Simulation summary

r2SCAN+rVV10 predicts that SF6 adsorption on Si0.5Ge0.5(100), each dimer OH-terminated at Si and H-terminated at Ge, in an alternating (zigzag) arrangement along the row (molecularly adsorbed at 0.82 per nm²) (remark: not checked against measurements; one random arrangement of the alloy; at best metastable, as a reacted form is lower in r2SCAN+rVV10) has a ΔE_ads (negative means binding) of -0.27 eV.

optB88-vdW//rev-vdW-DF2 predicts that CH2CCH2(ads) on NiSi2(111) with Si termination and a precoverage of 2.6 Si/nm² (cell cross-section 1.15 nm^2) (remark: the same calculation in rev-vdW-DF2 missed its lab check on clean surfaces; the surface itself rearranges) has a binding energy to the surface (negative if bound) of -1.94 eV and a change in adsorption energy relative to the clean surface (positive = weaker binding) of 0.05 eV.

optB88-vdW//rev-vdW-DF2 gives AlH3(N(CH3)3) adsorbed on Al-terminated Al3Ti(110) precovered with 17.9 Ti per nm² (cell cross-section 1.4 nm^2) (remark: the same calculation in rev-vdW-DF2 missed its lab check on clean surfaces; the program warned about an electronic state; an adsorbed state may be short-lived; it may split as it lands) a binding energy to the surface (negative if bound) of -4.17 eV and a change in adsorption energy relative to the clean surface (positive = weaker binding) of -2.79 eV.

optB88-vdW//rev-vdW-DF2 gives WF6 on Si-terminated tetragonal WSi2(112) at an initial Si adatom coverage of 14.5 × 10¹⁴ cm⁻² (cell cross-section 1.24 nm^2) (remark: the same calculation in rev-vdW-DF2 missed its lab check on clean surfaces; an adsorbed state may be short-lived; the search may have missed a lower arrangement of the layer) a binding energy to the surface (negative if bound) of -0.58 eV.

r2SCAN+rVV10//rev-vdW-DF2 predicts that H2O adsorbed on Ru(10-15) in the presence of 1.8 preadsorbed ethylbenzene molecules per nm² (1.69 nm² cell, PhEt: ethylbenzene) (remark: the same calculation in rev-vdW-DF2 missed its lab check on clean surfaces) has a binding energy to the surface (negative if bound) of -0.73 eV.

optB88-vdW//rev-vdW-DF2 predicts that CH3CCH on Al/Cu-terminated θ-CuAl2(101) (remark: the same calculation in rev-vdW-DF2 missed its lab check) has a binding energy to the surface (negative if bound) of -1.95 eV and a formation energy with CH4(g) and H2(g) as reference states of 2.82 eV.

ωB97M-V//r2SCAN+rVV10 predicts that aniline adsorbed on α-cristobalite SiO2(101) with 4.9 OCH3 per nm² (coverage 0.61 per nm², intact) (remark: not checked against measurements; at best metastable, as a reacted form is lower in r2SCAN+rVV10) has a ΔE_ads (negative means binding) of -0.65 eV.

HSE06-D3//r2SCAN+rVV10 gives MeOH adsorbed on GaN(10-10), with one NH2 on each top Ga and one H on each top N (molecularly adsorbed at 1.01 per nm²) (remark: not checked against measurements) a ΔE_ads (negative means binding) of -0.64 eV.

RPBE-D3//r2SCAN+rVV10 gives CoCp(CO)2 adsorbed on bare wurtzite ZnO(10-10) (molecularly adsorbed at 0.75 per nm²) (remark: not checked against measurements) a ΔE_ads (negative means binding) of -1.59 eV.

rev-vdW-DF2 predicts that atomic Cl adsorbed on Si-terminated tetragonal MoSi2(112) precovered with 16.9 F per nm² (1.24 nm² cell) (remark: this method missed its lab check on clean surfaces; the surface itself rearranges; the layer rearranges into a higher form than its reference, and a lower one may exist; the layer has a lower arrangement that the search missed; may include a further rebuilding of the surface) has a binding energy to the surface (negative if bound) of -2.43 eV and a change in adsorption energy relative to the clean surface (positive = weaker binding) of 1.35 eV.

vdW-DF2 gives atomic nitrogen adsorbed on the clean (111) facet of Au (0.86 adsorbates per nm²) (remark: the same calculation in r2SCAN+rVV10 missed its lab check; the real surface's reconstruction is left out) a ΔE_ads (negative means binding) of -2.47 eV and an adsorption energy referenced to half a gas-phase N2 molecule of 2.65 eV.

rev-vdW-DF2//r2SCAN+rVV10 predicts that InMe3 adsorbed on Si(111), with one OH on each top Si atom (coverage 0.87 per nm², intact) (remark: not checked against measurements; an idealized termination; at best metastable, as a reacted form is lower in r2SCAN+rVV10) has a ΔE_ads (negative means binding) of -0.69 eV.

rev-vdW-DF2 gives Ta(CH3)3Cl2 on the CH3CH(CH2)CH3-modified Al3Ta(110) slab (aluminum termination, initial CH3CH(CH2)CH3 surface density 3.6 per nm²) (cell cross-section 1.4 nm^2) (remark: this method missed its lab check on clean surfaces) a binding energy to the surface (negative if bound) of -0.44 eV.

RPBE//rev-vdW-DF2 gives Mo(PhEt)2 adsorbed on Mo(110) precovered with 9.1 CO per nm² (1.75 nm² cell, PhEt: ethylbenzene) (remark: the same calculation in rev-vdW-DF2 missed its lab check on clean surfaces; includes a transfer of charge that depends on the cell, and is probably overstated) a binding energy to the surface (negative if bound) of -0.91 eV.

RPBE//rev-vdW-DF2 predicts that the Al(acac)(CH3)2/Cu(111) adsorption complex (acac: acetylacetonate) (remark: the same calculation in rev-vdW-DF2 missed its lab check) has a binding energy to the surface (negative if bound) of 0.38 eV and a formation energy w.r.t. Al(s) + CH4(g) + H2O(g) + H2(g) of 6.17 eV.

r2SCAN+rVV10 gives GaMe3 adsorbed on bare 4H-SiC(11-20) (molecularly adsorbed at 0.93 per nm²) (remark: this method missed its lab check; partly dissociated, with a bond stretched by over 18%; at best metastable, as a reacted form is lower in r2SCAN+rVV10) a ΔE_ads (negative means binding) of -2.62 eV.

r2SCAN+rVV10 predicts that CO on β-Si3N4(0001) with 6.0 Cl and 6.0 NH per nm² (molecularly adsorbed at 0.67 per nm²) (remark: not checked against measurements) has a ΔE_ads (negative means binding) of -0.09 eV.

RPBE//rev-vdW-DF2 gives SiH3N(C(CH3)(NCH3))(CH3) adsorbed on Co/Si-terminated CoSi2(110) (remark: the same calculation in rev-vdW-DF2 missed its lab check; some starts fell apart, so it may be short-lived) a binding energy to the surface (negative if bound) of 0.59 eV and a formation energy w.r.t. CH4(g) + NH3(g) + SiH4(g) + H2(g) of 5.86 eV.

rev-vdW-DF2//r2SCAN+rVV10 predicts that SiMe2(NMe2)2 adsorbed on hydroxylated bixbyite In2O3(111), with 3.4 bridging OH per nm² (coverage 0.56 per nm², intact) (remark: not checked against measurements) has a ΔE_ads (negative means binding) of -1.01 eV.

r2SCAN+rVV10 predicts that Ta(NtBu)(NEt2)3 adsorbed on bare AlN(10-10) (molecularly adsorbed at 0.59 per nm²) (remark: not checked against measurements; partly dissociated, with a bond stretched by over 18%) has a ΔE_ads (negative means binding) of -4.60 eV.

ωB97M-V//r2SCAN+rVV10 predicts that WCl5 adsorbed on bare bixbyite-structured Y2O3(111) (molecularly adsorbed at 0.52 per nm²) (remark: not checked against measurements) has a ΔE_ads (negative means binding) of -4.60 eV.

ωB97M-V//r2SCAN+rVV10 gives GaMe3 adsorbed on amorphous Ta2O5 with 4.7 OH per nm² (coverage 0.79 per nm², intact) (remark: not checked against measurements; one small patch, and a learned potential made the glass; the surface is metastable, as it has a lower form) a ΔE_ads (negative means binding) of -1.18 eV.

optB88-vdW//rev-vdW-DF2 gives Al(CH3)3 adsorbed on Al/Ni-terminated NiAl(110) precovered with 2.1 PF3 per nm² (0.94 nm² cell) (remark: the same calculation in rev-vdW-DF2 missed its lab check on clean surfaces) a binding energy to the surface (negative if bound) of -0.96 eV and a change in adsorption energy relative to the clean surface (positive = weaker binding) of -0.03 eV.

rev-vdW-DF2 gives MoO2Cl on the Si-terminated (110) surface of Mo3Si precovered with 8.9 O/nm² (cell cross-section 1.35 nm^2) (remark: this method missed its lab check on clean surfaces; the surface itself rearranges; the layer rearranges into a higher form than its reference, and a lower one may exist; the layer has a lower arrangement that the search missed) a binding energy to the surface (negative if bound) of -4.23 eV and a change in adsorption energy relative to the clean surface (positive = weaker binding) of 0.08 eV.

rev-vdW-DF2 gives atomic Cl adsorbed on Si-terminated NbSi2(10-12) precovered with 13.7 Si per nm² (1.53 nm² cell) (remark: this method missed its lab check on clean surfaces; the surface itself rearranges; the layer has a lower arrangement that the search missed) a binding energy to the surface (negative if bound) of -3.68 eV and a change in adsorption energy relative to the clean surface (positive = weaker binding) of 0.04 eV.

rev-vdW-DF2 predicts that Al(C2H5)2(EtCp) adsorbed on Al-terminated Ni2Al3(10-11) (remark: this method missed its lab check; an adsorbate's ring lies on the surface, and has nearly left its metal) has a binding energy to the surface (negative if bound) of -2.12 eV and an E_f [reference phases: Al(s), CH4(g), H2(g)] of 7.60 eV.

rev-vdW-DF2//r2SCAN+rVV10 predicts that CH4 adsorbed on the clean GaP(110) surface (molecularly adsorbed at 0.80 per nm²) (remark: the same calculation in r2SCAN+rVV10 missed its lab check) has a ΔE_ads (negative means binding) of -0.15 eV.

r2SCAN+rVV10 gives Zr(NMe2)4 adsorbed on bare hexagonal La2O3(0001) (molecularly adsorbed at 0.83 per nm²) (remark: not checked against measurements) a ΔE_ads (negative means binding) of -2.70 eV.

r2SCAN+rVV10 predicts that Si2Cl6 on bare θ-TaN(0001) with an Ta outermost layer (molecularly adsorbed at 1.12 per nm²) (remark: this method missed its lab check; the surface is metastable, as it has a lower form; at best metastable, as a reacted form is lower in r2SCAN+rVV10) has a ΔE_ads (negative means binding) of -0.87 eV.

RPBE//rev-vdW-DF2 predicts that NiCl2/NiSi(010) (Ni/Si-terminated, axis convention b < a < c) (remark: the same calculation in rev-vdW-DF2 missed its lab check; some starts fell apart, so it may be short-lived) has a binding energy to the surface (negative if bound) of -2.68 eV and an E_f [reference phases: Ni(s), HCl(g), H2(g)] of -1.72 eV.

vdW-DF2 predicts that atomic nitrogen adsorbed on the clean (100) facet of Ni (1.04 adsorbates per nm²) (remark: the same calculation in r2SCAN+rVV10 missed its lab check) has a ΔE_ads (negative means binding) of -5.50 eV and an adsorption energy referenced to half a gas-phase N2 molecule of -0.38 eV.

rev-vdW-DF2 predicts that AlI3 adsorbed on Al-terminated γ-TiAl(110) precovered with 6.6 I per nm² (cell cross-section 1.37 nm^2) (remark: this method missed its lab check on clean surfaces; the surface itself rearranges; the layer rearranges into a higher form than its reference, and a lower one may exist; an adsorbed state may be short-lived; may include a further rebuilding of the surface) has a binding energy to the surface (negative if bound) of 0.69 eV.